{"formula": "non-crystalline In–Ga–Zn oxide with [In]:[Ga]:[Zn] = 1:4:1", "case": "Ga atom (bonded to 5 O; 2.55 Å from the defect) at interstitial H (charge +1; as a hydroxyl; nearest metals Ga at 2.3 Å, Zn at 2.3 Å, Ga at 2.4 Å, Ga at 2.5 Å and In at 2.8 Å)", "xc": "HSE06 on r2SCAN geometries", "remark": "such values missed their lab check; a learned potential made the glass", "quadrupole coupling C_Q of ⁷¹Ga [MHz]": 12.4}
{"formula": "amorphous Ga-Zn oxide (Ga:Zn = 1:1)", "case": "Ga atom (bonded to 4 O; 2.29 Å from the defect) at interstitial H (charge -1; as a hydroxyl; nearest metals Ga at 2.3 Å, Zn at 2.4 Å, Zn at 2.6 Å, Zn at 2.7 Å and Zn at 2.9 Å)", "xc": "LAK on r2SCAN geometries", "remark": "such values missed their lab check; a learned potential made the glass; metals trap two of the electrons", "quadrupole coupling C_Q of ⁷¹Ga [MHz]": -18.5}
{"formula": "amorphous Ga-Zn oxide (Ga:Zn = 5:1)", "case": "Ga atom (bonded to 4 O; 3.62 Å from the defect) at an O vacancy (charge +2; the missing O was bonded to 2 Ga and 1 Zn; nearest metals Ga at 1.8 Å, Zn at 2.4 Å, Ga at 2.5 Å, Ga at 3.2 Å and Ga at 3.5 Å)", "xc": "LAK on r2SCAN geometries", "remark": "such values missed their lab check; a learned potential made the glass", "quadrupole coupling C_Q of ⁷¹Ga [MHz]": 24.1}
{"formula": "amorphous In-Ga-O with In:Ga = 1:5", "case": "Ga atom (bonded to 5 O at 1.84 to 1.99 Å), non-defective cell, melt-quench realization 7", "xc": "r2SCAN with semicore states", "remark": "such values missed their lab check; a learned potential made the glass", "quadrupole coupling C_Q of ⁷¹Ga [MHz]": -11.9}